DFT results

When substitutional Ir on the Ni site at the NiSi₀.₅Ge₀.₅(010)/Si₀.₅Ge₀.₅(001) interface (areal density 1.62 × 10¹⁴ cm⁻²) is calculated with HSE06 hybrid DFT (remark: an idealized interface; the same calculation in r2SCAN failed its lab check), the relative energy (Ni site in the 2nd atomic layer of NiSi₀.₅Ge₀.₅ vs. main interface site) is 0.00 eV and the energy for Ni-site substitution in the NiSi₀.₅Ge₀.₅ interior with respect to the main interfacial site is 0.34 eV.
We ran r2SCAN+rVV10 on the orthorhombic Cu₃Ge(100)/oP₁₀-CrB₄(001) interface and found that its separation work is 3.65 J/m2, its shortest nearest-neighbor distance across the interface is 2.15 angstrom and its ΔΦ (Cu₃Ge relative to CrB₄) is 0.03 eV.
When the MgS/HgₓZn₁₋ₓS (x = 0.5) heterojunction on ZnSe(001) is calculated with HSE06+SOC, the conduction band offset (Hg₀.₅Zn₀.₅S relative to MgS) is -1.688 eV, the valence band offset (MgS relative to Hg₀.₅Zn₀.₅S) is -1.270 eV, the calculated bandgap of MgS is 4.539 eV and the calculated bandgap of Hg₀.₅Zn₀.₅S is 1.580 eV.
We ran r2SCAN meta-GGA on Sb in place of Si at the interface of NiSi2(001) on Si(001) (0.84×10¹⁴ per cm²) (remark: the Fermi level reaches a band edge; an idealized interface; this method failed its lab check) and found that its ΔΦBn (doped − undoped) is -0.23 eV.
We ran r2SCAN meta-GGA on V₃Pd deposited on SiGe(001) and found that its interface energy is 0.39 J/m2.
We ran r2SCAN+rVV10 on an Ir(001)/tetragonal zirconia-type ZrO₂(101) stack (remark: this method failed a lab check: a work of adhesion's change between two substrates) and found that its ideal work of separation (W_sep) is 1.65 J/m2, its work of adhesion (capped at twice the metal surface energy) is 1.65 J/m2 and its wetting angle θ is 122 degrees.
When a Ta(110)/ε-TaN-type TaN(101̄1) stack is calculated with r2SCAN+rVV10 (remark: this method failed its lab check), the ideal work of separation (W_sep) is 4.32 J/m2, the work of adhesion (capped at twice the metal surface energy) is 4.32 J/m2 and the wetting angle θ is 59 degrees.
We ran r2SCAN+rVV10 with HSE06 band edges on B1 MgO(100) grown on cubic InP(100) and found that its valence band offset (MgO relative to InP) is -2.34 eV and its conduction band offset (MgO relative to InP) is 2.97 eV.